| crystal | symmetry | case | method | atomic volume [A^3/atom] |
|---|---|---|---|---|
| Cu2HgGeSe2Te2 | #5 | - | MACE-MPA-0 (machine-learned potential) | 27 |
| L12 AlCo3 | - | parallel (FM) spin order | DFT-PBEsol | 11 |